CsKFe2S4 (C2) was studied in r²SCAN+rVV10 shifted to the HSE06 gap, where its refractive index in the long-wavelength limit equals 2.22, its electronic contribution to the dielectric constant equals 4.91, its index of refraction at 589 nm equals 2.42, its zero-frequency electronic birefringence Δn(0) equals 0.294, its birefringence at a wavelength of 589 nm equals 0.401 and its direct absorption onset at α = 1 μm⁻¹ equals 2.70 eV. Cd3BeTe4 (P-43m) was studied in r²SCAN+rVV10, where its B/G equals 2.64, its vl equals 3.50 km/s, its shear-wave speed cs equals 1.76 km/s, its mean sound velocity vm equals 1.97 km/s, its θ_Debye equals 186 K and its lower limit of lattice thermal conductivity equals 0.39 W/m-K. SrHgCd2F8 (Pmmm) was studied in r²SCAN, where its principal EFG component Vzz at the Sr site equals -2.21 ×10²¹ V/m², its Sr quadrupolar asymmetry parameter ηQ equals 0.18, its unsigned quadrupole coupling constant (QCC) of Sr equals 16.3 MHz, its frequency of the uppermost Sr NQR line equals 2.71 MHz, its principal EFG component Vzz at the Cd site equals 1.21 ×10²¹ V/m² and its Cd quadrupolar asymmetry parameter ηQ equals 0.48. SrLa3Ru (Pm-3m) was studied in r²SCAN, where its principal EFG component Vzz at the Sr site equals 0.00 ×10²¹ V/m², its principal EFG component Vzz at the La site equals -0.83 ×10²¹ V/m², its La quadrupolar asymmetry parameter ηQ equals 0.00, its unsigned quadrupole coupling constant (QCC) of La equals 4.13 MHz, its frequency of the uppermost La NQR line equals 0.886 MHz and its principal EFG component Vzz at the Ru site equals 0.00 ×10²¹ V/m².